Simulation summary

ωB97M-V//PBE0-D3(BJ) run on gas-phase reaction Hf(CF3)(OMe)3 → Hf(CF3)(OMe)2 + OMe (remark: not checked against measurements; a species has a lower, rearranged form) finished: bond dissociation energy at 298 K (as an enthalpy) = 517.8 kJ mol⁻¹, Gibbs energy change on reaction at 298 K and 1 bar = 460 kJ mol⁻¹, Gibbs energy change on reaction at 500 K and 1 bar = 418 kJ mol⁻¹, Gibbs energy change on reaction at 700 K and 1 bar = 376 kJ mol⁻¹
CCSD(T)//PBE0-D3(BJ) run on gas-phase reaction B(NEtMe)3 → B(NEtMe)2 + NEtMe (remark: not checked against measurements) finished: bond dissociation energy at 298 K (as an enthalpy) = 454.7 kJ mol⁻¹
ωB97M-V//PBE0-D3(BJ) run on gas-phase reaction GeF4(NMe3) → GeF4 + NMe3 (remark: not checked against measurements) finished: bond dissociation energy at 298 K (as an enthalpy) = 94.1 kJ mol⁻¹, Gibbs energy change on reaction at 298 K and 1 bar = 43 kJ mol⁻¹, Gibbs energy change on reaction at 500 K and 1 bar = 9 kJ mol⁻¹, Gibbs energy change on reaction at 700 K and 1 bar = -25 kJ mol⁻¹
ωB97M(2)//PBE0-D3(BJ) run on gas-phase reaction TeCl(hmds) → TeCl + hmds, hmds: bis(trimethylsilyl)amido (remark: not checked against measurements; spin-orbit coupling is treated only roughly) finished: bond dissociation energy at 298 K (as an enthalpy) = 267.9 kJ mol⁻¹
CCSD(T)//PBE0-D3(BJ) run on gas-phase reaction AlH3 → AlH2 + H (remark: not checked against measurements) finished: bond dissociation energy at 298 K (as an enthalpy) = 354.6 kJ mol⁻¹
ωB97M(2)//PBE0-D3(BJ) run on gas-phase reaction ZnH(CF3) → Zn(CF3) + H finished: bond dissociation energy at 298 K (as an enthalpy) = 333.7 kJ mol⁻¹
r²SCAN-D4//PBE0-D3(BJ) run on gas-phase reaction Ir(CO)3(NO) → Ir(CO)2(NO) + CO (remark: not checked against measurements) finished: bond dissociation energy at 298 K (as an enthalpy) = 147.3 kJ mol⁻¹
PBE0-D3(BJ) run on gas-phase reaction AsMe2(vinyl) → AsMe2 + vinyl (remark: not checked against measurements) finished: bond dissociation energy at 298 K (as an enthalpy) = 300.5 kJ mol⁻¹, ΔS(298 K, 1 bar) for the reaction = 178 J/(mol K)
CCSD(T)//PBE0-D3(BJ) run on gas-phase reaction Zn(dmp)2 → Zn(dmp) + dmp, dmp: 3-dimethylaminopropyl (remark: not checked against measurements) finished: bond dissociation energy at 298 K (as an enthalpy) = 346.2 kJ mol⁻¹
ωB97M-V//PBE0-D3(BJ) run on the gas-phase reaction GaMe2(NMe2) → GaMe(NMe2) + Me (remark: not checked against measurements) finished: bond dissociation energy at 298 K (as an enthalpy) = 323.8 kJ mol⁻¹, Gibbs energy change on reaction at 298 K and 1 bar = 276 kJ mol⁻¹, Gibbs energy change on reaction at 500 K and 1 bar = 242 kJ mol⁻¹, Gibbs energy change on reaction at 700 K and 1 bar = 209 kJ mol⁻¹
ωB97M-V//PBE0-D3(BJ) run on gas-phase reaction Zn(SMe)2 → Zn(SMe) + SMe (remark: not checked against measurements) finished: bond dissociation energy at 298 K (as an enthalpy) = 317.6 kJ mol⁻¹, Gibbs energy change on reaction at 298 K and 1 bar = 269 kJ mol⁻¹, Gibbs energy change on reaction at 500 K and 1 bar = 233 kJ mol⁻¹, Gibbs energy change on reaction at 700 K and 1 bar = 198 kJ mol⁻¹
r²SCAN-D4//PBE0-D3(BJ) run on gas-phase reaction TaI5 → TaI4 + I finished: bond dissociation energy at 298 K (as an enthalpy) = 184.7 kJ mol⁻¹
CCSD(T)//PBE0-D3(BJ) run on gas-phase reaction SeCl(NEt2) → SeCl + NEt2 (remark: not checked against measurements) finished: bond dissociation energy at 298 K (as an enthalpy) = 232.8 kJ mol⁻¹
PBE0-D3(BJ) run on gas-phase reaction InF(OH)2 → InF(OH) + OH (remark: not checked against measurements) finished: bond dissociation energy at 298 K (as an enthalpy) = 325.9 kJ mol⁻¹, ΔS(298 K, 1 bar) for the reaction = 156 J/(mol K)
PBE0-D3(BJ) run on gas-phase reaction GaF(OH)2 → Ga(OH)2 + F (remark: not checked against measurements) finished: bond dissociation energy at 298 K (as an enthalpy) = 503.9 kJ mol⁻¹, ΔS(298 K, 1 bar) for the reaction = 137 J/(mol K)
ωB97M-V//PBE0-D3(BJ) run on the gas-phase reaction GeMe2(NMe2)2 → GeMe2(NMe2) + NMe2 (remark: not checked against measurements) finished: bond dissociation energy at 298 K (as an enthalpy) = 305.8 kJ mol⁻¹, Gibbs energy change on reaction at 298 K and 1 bar = 246 kJ mol⁻¹, Gibbs energy change on reaction at 500 K and 1 bar = 205 kJ mol⁻¹, Gibbs energy change on reaction at 700 K and 1 bar = 165 kJ mol⁻¹
r²SCAN-D4//PBE0-D3(BJ) run on gas-phase reaction SnCl2(CO) → SnCl2 + CO (remark: not checked against measurements; a ligand is only loosely held) finished: bond dissociation energy at 298 K (as an enthalpy) = 18.4 kJ mol⁻¹
PBE0-D3(BJ) run on gas-phase reaction Ba(iPr-fmd)2 → Ba(iPr-fmd) + iPr-fmd, iPr-fmd: N,N'-diisopropylformamidinato (remark: not checked against measurements) finished: bond dissociation energy at 298 K (as an enthalpy) = 392.0 kJ mol⁻¹, ΔS(298 K, 1 bar) for the reaction = 210 J/(mol K)
r²SCAN-D4//PBE0-D3(BJ) run on the gas-phase reaction CoCp(chd) → CoCp + chd, chd: 1,3-cyclohexadiene (remark: not checked against measurements) finished: bond dissociation energy at 298 K (as an enthalpy) = 311.1 kJ mol⁻¹
r²SCAN-D4//PBE0-D3(BJ) run on gas-phase reaction VCl3(NH2) → VCl3 + NH2 (remark: not checked against measurements) finished: bond dissociation energy at 298 K (as an enthalpy) = 304.8 kJ mol⁻¹
r²SCAN-D4//PBE0-D3(BJ) run on the gas-phase reaction Cu(Me-amd) → Cu + Me-amd, Me-amd: N,N'-dimethylacetamidinato (remark: not checked against measurements) finished: bond dissociation energy at 298 K (as an enthalpy) = 248.1 kJ mol⁻¹
CCSD(T)//PBE0-D3(BJ) run on the gas-phase reaction InHCl2 → InHCl + Cl (remark: not checked against measurements) finished: bond dissociation energy at 298 K (as an enthalpy) = 378.6 kJ mol⁻¹
ωB97M-V//PBE0-D3(BJ) run on gas-phase reaction In(SiH3)Cl2 → In(SiH3)Cl + Cl (remark: not checked against measurements) finished: bond dissociation energy at 298 K (as an enthalpy) = 386.5 kJ mol⁻¹, Gibbs energy change on reaction at 298 K and 1 bar = 343 kJ mol⁻¹, Gibbs energy change on reaction at 500 K and 1 bar = 312 kJ mol⁻¹, Gibbs energy change on reaction at 700 K and 1 bar = 281 kJ mol⁻¹
ωB97M(2)//PBE0-D3(BJ) run on gas-phase reaction GaH2Br → GaH2 + Br (remark: not checked against measurements) finished: bond dissociation energy at 298 K (as an enthalpy) = 389.2 kJ mol⁻¹
ωB97M-V//PBE0-D3(BJ) in PySCF run on gas-phase reaction ZrMeCl3 → ZrMeCl2 + Cl (remark: not checked against measurements) finished: bond dissociation energy at 298 K (as an enthalpy) = 496.1 kJ mol⁻¹
CCSD(T)//PBE0-D3(BJ) run on gas-phase reaction SnH3(SMe) → SnH3 + SMe (remark: not checked against measurements) finished: bond dissociation energy at 298 K (as an enthalpy) = 282.4 kJ mol⁻¹
ωB97M(2)//PBE0-D3(BJ) run on gas-phase reaction SiCl3(NiPr2) → SiCl3 + NiPr2 (remark: not checked against measurements) finished: bond dissociation energy at 298 K (as an enthalpy) = 408.4 kJ mol⁻¹
ωB97M-V//PBE0-D3(BJ) run on gas-phase reaction SiMe3Br → SiMe3 + Br finished: bond dissociation energy at 298 K (as an enthalpy) = 421.2 kJ mol⁻¹, Gibbs energy change on reaction at 298 K and 1 bar = 380 kJ mol⁻¹, Gibbs energy change on reaction at 500 K and 1 bar = 352 kJ mol⁻¹, Gibbs energy change on reaction at 700 K and 1 bar = 324 kJ mol⁻¹
PBE0-D3(BJ) run on gas-phase reaction GeF2(OH)2 → GeF2(OH) + OH (remark: not checked against measurements) finished: bond dissociation energy at 298 K (as an enthalpy) = 418.9 kJ mol⁻¹, ΔS(298 K, 1 bar) for the reaction = 163 J/(mol K)
ωB97M(2)//PBE0-D3(BJ) run on gas-phase reaction GeH3(NiPr2) → GeH3 + NiPr2 (remark: not checked against measurements) finished: bond dissociation energy at 298 K (as an enthalpy) = 293.5 kJ mol⁻¹
r²SCAN-D4//PBE0-D3(BJ) run on gas-phase reaction Zr(NMe2)3(OPh) → Zr(NMe2)3 + OPh (remark: not checked against measurements) finished: bond dissociation energy at 298 K (as an enthalpy) = 403.8 kJ mol⁻¹
r²SCAN-D4//PBE0-D3(BJ) run on gas-phase reaction In(MeCp) → In + MeCp (remark: not checked against measurements; spin-orbit coupling is treated only roughly) finished: bond dissociation energy at 298 K (as an enthalpy) = 288.4 kJ mol⁻¹